First-principles data

At the transition-state theory on HSE06-D3(BJ)//r²SCAN+rVV10 level, (cyclopentadienyl)indium adsorbed on a full inhibitor layer of (dimethylamino)trimethylsilane (bound by SiMe3(NMe2) + H* → SiC3H9* + C2H7N; 2.8 per nm²), less one molecule per cell, on amorphous SiO2 with 4.1 OH per nm² (1.45 nm² cell, gas at 10 Pa) (remark: not checked against measurements; one patch of a glass that a learned potential made; the slab has a lower form; with estimated vibrations) shows a base-10 logarithm of the equilibrium fractional coverage of the intact adsorbate at 250 °C, without reactions of -6.6.
At the transition-state theory on r²SCAN+rVV10 (no better than guessing on published processes) level, the initial uptake of MoCl5 after the inhibitor (dimethylamino)trimethylsilane (100 Pa; a full layer wherever it stays) on adsorbate-free Mo(110) paired with AlN(0001) bearing one NH2 or NH3 on each surface Al atom in a 3:1 ratio (at 10 Pa precursor) (remark: this method missed its lab check on sticking probabilities; first steps on ideal surfaces, not a film's selectivity; this approach missed its lab check on selectivity; uptake on AlN may be too low; uptake on Mo(110) may be too high) shows a log10 of the uptake selectivity for Mo(110) over AlN (ratio of rates) at 250 °C of 3.2, a log10 of the uptake selectivity for Mo(110) over AlN (ratio of rates) at 400 °C of 3.6 and a log10 of the uptake selectivity for Mo(110) over AlN (ratio of rates) at 550 °C of 3.8.
At the r²SCAN+rVV10 level, RuO4 adsorbed on amorphous TiO2 film surface with an areal OH density of 4.1/nm² (cell footprint 1.46 nm²) (remark: not checked against measurements; one patch of a glass that a learned potential made) shows an adsorption energy for molecular (undissociated) adsorption, negative if favorable of -0.72 eV.
At the DFT-HSE06 level, (Ca, Ti)-codoped w-GaN with Ca on 25% and Ti on 25% of cation sites (zero stress, one Ga24Ca12Ti12N48 special quasirandom structure (SQS), single-domain) (remark: not checked against measurements) shows a piezoelectric tensor element e33 of 1.40 C m⁻², a piezoelectric tensor element e31 of -0.43 C m⁻², a piezoelectric tensor element e15 of -0.23 C m⁻² and an e31,eff of a substrate-clamped thin film of -1.19 C m⁻².
According to HSE06 band edges on the r²SCAN+rVV10 line-up, a shorted capacitor of tetragonal (P42/nmc) Hf0.5Zr0.5O2 (100) between Mo(110) electrodes (8 cation planes thick, ordered alloy, clamped to the polar phase's lattice, pseudocubic indices, fourfold axis in the plane along the polar phase's long axis, bcc Mo strained to fit the film, abrupt single-domain model) (remark: this method missed its lab check) has a Φ_Bn averaged over both interfaces of 1.60 eV and a two-interface average hole barrier Φ_h of 4.35 eV.
According to rev-vdW-DF2//r²SCAN+rVV10, atomic H adsorbed on 4H-SiC(0001), with one H on each top Si atom (coverage 1.02 per nm², reacted: H2 (with H from the surface, unbound)) (remark: not checked against measurements; other products may be lower) has a reactive adsorption energy from the gas (negative if exothermic) of -0.88 eV.
According to HISS, H_i defect in amorphous In-Ga-Zn oxide, cation ratio In:Ga:Zn = 5:1:3 (sample mean, E_F at the conduction-band edge, referenced to ½H2) (remark: a learned potential made the glass; the activation energy is too high, to judge by measurements) has an E_f + E_m (lowest formation energy, long-range migration barrier), q = +1 of 0.42 eV.
At the HSE06 on r²SCAN geometries level, an O atom (bonded to 3 In and 1 Ga; 3.66 Å from the defect) at interstitial H (charge +1; as a hydroxyl; nearest metals In at 2.6 Å, In at 2.6 Å, In at 2.7 Å, Ga at 2.8 Å and Ga at 2.8 Å) in low-density amorphous InGaZnO4 (5.53 g/cm³) (remark: such values missed their lab check; a learned potential made the glass; includes a lasting rearrangement of the glass) shows a ¹⁷O quadrupole coupling constant (C_Q) of -1.66 MHz.
According to r²SCAN+rVV10//rev-vdW-DF2, the reaction CH3CN* + O* → CH2CN* + OH* on Mo(110) (remark: the same calculation in rev-vdW-DF2 missed its lab check) has an E_act vs. separately adsorbed reactants of 1.93 eV.
According to r²SCAN-D4//ωB97X-D3(BJ), dissociative electron attachment to gas-phase GeH3Br yielding GeH3⁻ + Br (remark: not checked against measurements) has a thermochemical threshold at 0 K of 1.90 eV.
According to r²SCAN-D4//ωB97X-D3(BJ), O⁻ production by DEA to gas-phase RuOCl with RuCl as the neutral fragment (remark: not checked against measurements; a ground state's spin is unsure) has a thermochemical threshold at 0 K of 3.71 eV.
According to RPBE//rev-vdW-DF2, CH2C(O)O* → CHC(O)O* + H* on Ir(111) (remark: not checked against measurements) has a reaction energy for separately adsorbed reactants and products of -0.07 eV.